[r2SCAN+rVV10] pristine TiN (100) facet, Zr atom (in C9H17N2Zr; bonded to 2 N and 5 C, and to N of the surface) of the adsorbed product of the step ZrCp(NMe2)3 → Zr(C5H5)(NMe2)2* + NMe2*, surface coverage 0.86 nm⁻² (remark: the program warned about the relaxation's electronic state; the product may have lower forms): bond length Zr-N = 2.22 Å, shortest bond length Zr-C = 2.50 Å, longest bond length Zr-C = 2.58 Å, bond length Zr-N (to the surface) = 2.17 Å, height above the adsorbate-free surface's top heavy atom = 2.2 Å